Simulation summary

* olivine-type Mg₂SiS₄ (Pnma): r²SCANh theoretical bandgap energy 4.09 eV
* NaAgSe (P4/nmm): HSE theoretical bandgap energy 1.26 eV
* Cs2Al2As2O7 (Imm2): HSE theoretical bandgap energy 4.86 eV
* tetragonal CdInGaTe₄ (I4̄): HSE theoretical bandgap energy 1.86 eV
* rhombohedral Pb₂LuSbO₆ (R3̄): r²SCAN theoretical bandgap energy 3.35 eV
* tetragonal Ba₂Zn₂TiN₄ (P4₂/mcm): HSE theoretical bandgap energy 2.13 eV
* Ba4S3Cl2 (R-3m): HSE theoretical bandgap energy 3.62 eV
* monoclinic Al₂Se₃ (aluminium selenide) (Cc): HSEsol theoretical bandgap energy 2.95 eV [experiment: Al2Se3 (α): band gap 3.1 eV]
* trigonal SrAlGeH (P3m1): HSE06 with spin-orbit coupling theoretical bandgap energy 0.77 eV
* tetragonal RbInS₂ (I4/mcm): DD-r²SCANH with spin-orbit coupling theoretical bandgap energy 4.05 eV
* monoclinic Bi₂AuS₃Cl (Cm): HSE theoretical bandgap energy 1.61 eV
* hexagonal Ni₂Si (dinickel silicide) (P6̄2m): r²SCAN theoretical bandgap energy 0.00 eV [experiment: Ni2Si (Pnma): band gap 0 eV (metallic, no gap)]
* orthorhombic RaAg₂SiSe₄ (I222): HSE theoretical bandgap energy 1.33 eV
* TiOI2 (Imm2): HSE06+D3 theoretical bandgap energy 1.25 eV
* trigonal Pb₃Te₂Se (P3̄m1): r²SCAN+rVV10 theoretical bandgap energy 0.86 eV
* rhombohedral Na₄BaP₂ (R3̄m): HSE theoretical bandgap energy 1.60 eV